Calculated properties

Q: What does r2SCAN on HSE06 geometries give for a N substitutional on O adjacent to a Mg substitutional on Hf in monoclinic hafnium dioxide [P21/c, #14] (charge +2, spin 1/2, on the O site with 3 Hf at a mean 2.08 Å, about C1 symmetry, nucleus: Hf with 7 O at 2.04 to 2.25 Å, 3.06 Å from the atom with the most spin) (remark: the isotropic part lacks core polarization)?
A: The isotropic ¹⁷⁷Hf hyperfine coupling a is 26.9 MHz and the axial ¹⁷⁷Hf hyperfine coupling b (A∥ = a + 2b) is 3.13 MHz.